First-principles data

TiCuS3 [P2_1/m] | r2SCAN+rVV10 | average nearest-neighbor distance at the 4-coordinate Ti site: 2.329 angstrom